Crystal & Case & Theory & Result \\
\hline
reactant complex of the gas-phase protolysis TiCpCl3 + HCOOH → Ti(HCOO)Cl3 + CpH & singlet & ωB97X-D3(BJ) & Ti-C distance (bond that the reaction breaks) 2.31 Å; Ti-C Mayer bond order (bond that the reaction breaks) 2.21; H-O distance (bond that the reaction breaks) 0.98 Å; H-O Mayer bond order (bond that the reaction breaks) 0.91; Ti-O distance (bond that the reaction forms) 3.84 Å; Ti-O Mayer bond order (bond that the reaction forms) 0.02 \\
gas-phase ligand exchange TiH(CH3)Cp2 + SiH4 → TiH2Cp2 + SiH3CH3 & - & ωB97X-D3(BJ) & Ti-C distance (reacting bond in the first reactant) 2.14 Å; Ti-C Mayer bond order (reacting bond in the first reactant) 1.08; Hirshfeld charge on the Ti in the first reactant 0.29 e; Si-H distance (reacting bond in the second reactant) 1.48 Å; Si-H Mayer bond order (reacting bond in the second reactant) 0.96; Hirshfeld charge on the Si in the second reactant 0.29 e \\